[r²SCAN with half a core hole] a-In–Ga–Zn–O with cation ratio In:Ga:Zn = 2:1:2, O atom (neighbours Ga at 1.82 Å (which has 4 O), Zn at 2.01 Å (4 O), In at 2.28 Å (5 O), In at 2.46 Å (6 O); 3.28 Å from the defect) at an O vacancy (charge +2; the missing O was bonded to 3 In; nearest metals In at 2.3 Å, In at 2.4 Å, In at 2.5 Å, Zn at 3.2 Å and In at 3.4 Å), 1 eV broadening, energy scale calibrated to ZnO's measured peak (remark: such values missed their lab check; a learned potential made the glass; includes a lasting rearrangement of the glass): oxygen K-edge photoabsorption onset (defined by σ reaching 0.25 Mb) = 532.02 eV, centroid energy of the O K-edge absorption spectrum between 528 and 548 eV = 538.57 eV, O K-edge XANES peak energy (peak 1 of 2) = 534.9 eV, energy of the 2nd of 2 peaks in the O K-edge XANES = 538.5 eV
[r2SCAN] Bi at the Σ19 (116)[1-10] symmetric tilt grain boundary in bcc Mo, substituting on the most compressed Mo site, one solute atom per 0.61 nm² (remark: this method missed its lab check): ΔE_seg (bulk Mo substitutional reference, negative = exothermic segregation) = -0.60 eV
[PBE0-D3(BJ)//ωB97X-D3(BJ)] gas-phase ion-pair formation e⁻ + CoCp(CO)(py) → Co(CO)(py)⁺ + Cp⁻ + e⁻, py: pyridine (remark: not checked against measurements; the double hybrid and the other functionals disagree; a ground state's spin is unsure): thermochemical threshold at 0 K = 6.55 eV
[PBEsol] Ag at the (10-13)[1-210] symmetric tilt grain boundary in hcp Ru, 1.5 solute atoms per nm² (remark: the same calculation in r2SCAN missed its lab check): lowest segregation energy E_seg,min with respect to the most stable solute site in bulk Ru (negative if bound) = -0.71 eV
[PBEsol] a single Mn adatom at an A step (with a square microfacet) of Au(111) (remark: the same calculation in r2SCAN+rVV10 missed its lab check on barriers): terrace migration energy for hopping, upper terrace = 0.091 eV, hopping activation energy along the base of the step = 0.573 eV, step-edge crossing barrier for a downward hop, referenced to the adatom at the upper edge = 0.402 eV, ESB for a descending hop (descent transition state relative to terrace transition state) = 0.296 eV, descent saddle-point energy for the exchange mechanism, relative to the upper-edge adsorption site = 0.051 eV, saddle-point energy for step descent by exchange relative to the terrace-diffusion saddle point = -0.055 eV
[LAK on r²SCAN geometries] amorphous Ga-Zn oxide (Ga:Zn = 1:5), Zn atom (neighbours O at 1.89 and 1.97 Å; H at 1.58 Å; nearest metal Zn at 3.16 Å; 1.58 Å from the defect) at an O vacancy with one H 2.4 Å away (charge 0; as H on metal; the missing O was bonded to 1 Ga and 3 Zn; the metals nearest to the vacant site are Ga at 1.7 Å, Zn at 2.1 Å, Zn at 2.1 Å, Zn at 2.5 Å and Ga at 3.2 Å) (remark: not checked against measurements; a learned potential made the glass; the isotropic part lacks core polarization; this form is never the stable one in HSE06): a_iso(⁶⁷Zn) = -17.8 MHz, ⁶⁷Zn hyperfine principal value (smallest in magnitude) = -11.1 MHz, intermediate-magnitude ⁶⁷Zn A-tensor principal component = -20.5 MHz, largest-magnitude principal component of the zinc-67 hyperfine interaction = -21.9 MHz
[binary-encounter-Bethe (BEB) theory on G0W0 levels//ωB97X-D3(BJ)] gaseous Ga(NMe2)2, name: bis(dimethylamido)gallium (remark: not checked against measurements): total ionization cross section at an incident electron energy of 50 eV = 19.9 Å², total ionization cross section at an incident electron energy of 70 eV = 21.0 Å², total ionization cross section at an incident electron energy of 100 eV = 20.4 Å², total ionization cross section at an incident electron energy of 200 eV = 16.3 Å², total ionization cross section at an incident electron energy of 500 eV = 9.79 Å², total ionization cross section at an incident electron energy of 1000 eV = 6.03 Å²
[CCSD(T)//ωB97X-D3(BJ)] the gas-phase dissociative ionization e⁻ + MoCl2(PMe3) → MoCl(PMe3) + Cl⁺ + 2 e⁻ (remark: not checked against measurements): thermochemical threshold at 0 K = 16.90 eV
[r²SCAN+rVV10] polar o-phase (Pca21) HfO2 (111) film with 6 layers of metal ions and vacuum on both sides, polar axis c, 1×2 cell, with 2 × (OH⁻ added on the positive face and H⁺ added on the negative face), doped with 2 La for Hf and 1 O vacancy per 90 Å² cell, dopants in the outermost cation layer at the polarization's positive face (remark: not checked against measurements): E_sol (from h-La2O3, releasing m-HfO2) = -1.570 eV per La
[optB88-vdW on rev-vdW-DF2 geometries] bare (111)-oriented platinum surface, ordered monolayer of the thiol C2H6S (R-SH → RS* + ½ H2, R = ethyl) (remark: this kind of calculation missed its lab check): surface coverage that minimizes the energy per molecule (out of 3.75, 4.28 and 5) = 3.75 molecules/nm²
[HSE06 on r²SCAN geometries] a-In–Ga–Zn–O with cation ratio In:Ga:Zn = 10:1:1, O atom (bonded to 4 In; 3.51 Å from the defect) at an O vacancy (charge +2; the missing O was bonded to 3 In and 1 Zn; nearest metals In at 2.0 Å, Zn at 2.2 Å, In at 2.2 Å, In at 2.9 Å and Zn at 3.1 Å) (remark: such values missed their lab check; a learned potential made the glass; includes a lasting rearrangement of the glass): ¹⁷O quadrupole coupling constant (C_Q) = 2.43 MHz
[RPBE on rescaled rev-vdW-DF2 geometries] outward diffusion of O at the Si-terminated NbSi2(10-12) surface, 1.0 O atoms/nm², from its most stable site up to 2.15 Å deep to that on the surface (remark: not checked against measurements; the saddle leads to a state with a displaced host atom): overall activation barrier Ea (not ZPE-corrected) = 0.05 eV
[r²SCAN+rVV10] glassy SiO_x at x = 1.5 (Si44O66 structural model), reaction Si-O + HCl → Si-Cl + H-O of one molecule with one Si-O bond, at one 1.63 Å bond picked for a low product, with the attacked Si bonded to 4 O, and the leaving O to 2 Si at an angle of 153° to the bond, with the molecule beside it, before it reacts (remark: the glass is a bond-switching model): d(Si–O) between the attacked and leaving atoms = 1.64 Å, Si–Cl distance (attacked atom to the molecule's Cl) = 3.32 Å, interatomic distance between the reacting molecule's Cl and the migrating H = 1.31 Å, distance between the leaving O and the transferred H = 3.87 Å
[HSE06-D3(BJ) on r²SCAN+rVV10 geometries] bilayer of WSiGeN4 (N-Ge-N-W-N-Si-N from the bottom) on WSi2N4 midway between AbBcBbA BcCaCcB and AbBcBbA CaAbAaC stacking, sites lettered from the bottom, anions in capitals, strained to a common lattice (remark: not checked against measurements): potential step (top vacuum minus bottom vacuum) = 572.1 mV
[DD-RSH-CAM] GaP, platinum-for-gallium substitution: upper limit of the stable charge-state range = 1 e
[r²SCAN+rVV10] amorphous phase of Hf2Si2O5N2, reaction Si-O + H2 → Si-H + H-O of one molecule with one Si-O bond, at one 1.59 Å bond picked as typical, with the attacked Si bonded to 2 O and 2 N, and the leaving O to 1 Si and 1 Hf at an angle of 171° to the bond, at the transition state (remark: a learned potential made the glass; other bonds change too; the attacked bond doesn't fully break): imaginary frequency (rest of the glass fixed) = 356 1/cm, d(Si–O) between the attacked and leaving atoms = 1.73 Å, distance between the attacked Si and the attacking H of the molecule = 1.71 Å, d(H_attacking–H_transferred) = 1.27 Å, distance between the leaving O and the transferred H = 1.07 Å
[r²SCAN+rVV10] a shorted capacitor of tetragonal (P4mm) PbTiO3 (001) on SrO-ended SrRuO3(001) and under Al(001), 17 cation planes thick, ending in TiO2, cubic perovskite SrRuO3 and fcc Al strained to fit the film, abrupt single-domain model, polarized away from the top interface, reached by spontaneous reversal from the opposite polarity (remark: not checked against measurements; an electrode reconstructed; carriers spilled into the film in r2SCAN+rVV10, so barriers and fields reflect a pinned band edge, not the interface): out-of-plane electric field in the film (negative when opposite to the polarization) = 0.0 MV/cm
[rev-vdW-DF2] bare (110)-oriented tantalum surface, ordered monolayer of the phosphonic acid C6H7O3P (R-PO(OH)2 → RPO3H* + ½ H2, R = phenyl), 3.72 molecules per nm², 2 per cell (remark: this kind of calculation missed its lab check; such changes were mostly too negative; a ring has leant over, and binds through its carbons): work function change upon coating = -0.99 eV
[r²SCAN on HSE06 geometries] AlN, silicon-hafnium pair (Si_Al–Hf_Al), charge -1, spin 1/2, about Cs symmetry, nucleus: N with 1 Si at 1.87 Å and 3 Al at 1.90 to 1.92 Å, 3.95 Å from the atom with the most spin, mean of 2 alike (remark: in a test radical the isotropic part was over 25% off the all-electron value): ¹⁴N isotropic hyperfine coupling constant = 13.1 MHz, ¹⁴N anisotropic hyperfine constant b (A∥ = a + 2b) = 1.20 MHz
[harmonic transition-state theory on optB88-vdW//rev-vdW-DF2] reaction Zr(MeCp)* + H* → Zr* + MeCpH* on Al-terminated D023-ZrAl3(110), MeCpH: 1-methylcyclopentadiene (remark: the same calculation in rev-vdW-DF2 missed its lab check on barriers; the path's real top is probably higher; only an estimate, as no saddle converged): log10 of the reverse rate constant in s⁻¹ at 300 °C, per site at unit coverages = 7.6
[PW6B95-D3(BJ)//ωB97X-D3(BJ)] gas-phase formation of Nb(CH3O)2Cl3 and HCl from Nb(CH3O)Cl4 and CH3OH by protonolysis (remark: the same calculation in ωB97M-V missed its lab check on activation energies): activation enthalpy at 298 K relative to the separated reactants on the singlet surface = -4.8 kJ/mol
[r2SCAN] a-In–Ga–Zn–O with cation ratio In:Ga:Zn = 3:1:1, In atom (bonded to 6 O; 3.75 Å from the defect) at an O vacancy holding one H (charge +1; as H on metal; the missing O was bonded to 2 In and 2 Zn; nearest metals Zn at 1.9 Å, Zn at 1.9 Å, In at 2.1 Å, In at 2.5 Å and Zn at 3.7 Å) (remark: such values missed their lab check, which had only other elements; a learned potential made the glass; the sign means little, as η is near 1): quadrupole coupling constant C_Q of ¹¹⁵In = 102 MHz, η (EFG) = 0.91
[LAK on r²SCAN geometries] Ga2O3 (amorphous), O atom (bonded to 3 Ga; 2.99 Å from the defect) at interstitial H (charge -1; as a hydroxyl; nearest metals Ga at 2.5 Å, Ga at 2.6 Å, Ga at 3.1 Å, Ga at 3.1 Å and Ga at 3.2 Å) (remark: such values missed their lab check; a learned potential made the glass; metals trap two of the electrons; includes a lasting rearrangement of the glass): ¹⁷O quadrupole coupling constant (C_Q) = 4.41 MHz
[r2SCAN] Al3Ni2 (P-3m1), copper-for-nickel substitution: Bader charge on Cu = -2.04 e, Cu magnetic moment = 0 Bohr magnetons, V_rel = 2.2 Å^3, shortest Cu-Al interatomic distance = 2.46 Å, shortest Cu-Ni interatomic distance = 2.70 Å
[ωB97M-V/SMD//B3LYP-D4] Si–Si hydrolysis of SiH2F-SiH3 (silicon cluster model, aqueous, NH3-assisted), 3 further explicit waters, etchant at 1 mol/L, associative path (remark: this method missed its lab check): electronic energy change from the isolated reactants to the product complex = -146.0 kJ/mol
[HISS] baddeleyite-type HfO2, vacancy-titanium pair (Va_O–Ti_Hf), on the O site with 4 Hf neighbours at a mean 2.20 Å, net spin 1 μB at charge -1 and 2 μB at charge -2 (remark: such values missed their lab check): ΔE_rel at q = -1, initial geometry q = -2 = 0.90 eV, Huang–Rhys factor for lattice relaxation after the charge-state change -2 → -1, evaluated in charge state -1 = 17, effective phonon energy at charge -1, -1/-2 configuration coordinate = 46 meV, ΔE_rel at q = -2, initial geometry q = -1 = 0.90 eV, Huang–Rhys factor for lattice relaxation after the charge-state change -1 → -2, evaluated in charge state -2 = 18, effective phonon energy at charge -2, -1/-2 configuration coordinate = 44 meV
[r²SCAN+rVV10//rev-vdW-DF2] adsorbed IrO(CH2CHCHCH2) on Ir(100) (remark: the same calculation in rev-vdW-DF2 missed its lab check; some starts fell apart, so it may be short-lived): ΔE_form (ref. Ir(s), CH4(g), H2O(g), H2(g)) = 3.30 eV
[r²SCAN-D4//ωB97X-D3(BJ)] the gas-phase dissociative electron attachment e⁻ + Mn(EtCp)(OH) → Mn(OH) + EtCp⁻ (remark: not checked against measurements): thermochemical threshold at 0 K = 1.43 eV
[HSE06] a Ge dangling bond (backed by two Ge and one O) with added H near the interface of GeO2 on Ge(001), 0.8 Å into the Ge from interface 1 (remark: one site in one model; shallow levels aren't counted; a lower structure may be missing): q for all EF within the Ge band gap = 0.00 e
[RPBE on r²SCAN geometries] MoN (Pnma), iron-for-molybdenum substitution (remark: not checked against measurements; the perfect host can distort, which makes this less sure): solution energy of Fe relative to bulk Fe and bulk Mo = 0.98 eV
[PBEsol ΔSCF on HSE06 geometries] SiO2 on polar 4H-SiC surfaces, C atom (bonded to 1 C at 1.56 Å and 3 Si at 1.91 to 1.94 Å; 1.7 Å from the defect's centre; 6.3 Å into the 4H-SiC from the interface at the Si face (0001) of 4H-SiC) at a Si vacancy (charge +1; spin moment 1 μB; 5.8 Å into the 4H-SiC from the interface at the Si face (0001) of 4H-SiC) in a stack (remark: atoms' shifts narrowly missed their lab check; one small model of the interface; the mean of any spin-split line; atoms move off their sites): C 1s binding energy shift with respect to the average in the interior of defect-free 4H-SiC = 0.99 eV
[ωB97M-V/C-PCM//B3LYP-D4] H3O⁺-promoted acid hydrolysis of the Si-Br bond of the halogen-etched Si model cluster Si(SiH3)3-Br in water, no further explicit waters, etchant at 1 mol/L, direct path with no adduct (remark: this method missed its lab check; with so few waters the barrier may be far off): effective activation Gibbs energy at 25 °C (maximum rise above the lowest preceding minimum, reactants included) = 187.9 kJ/mol, common logarithm of the transition-state theory (TST) rate per bond per second in 1 molar etchant at 25 °C = -20.1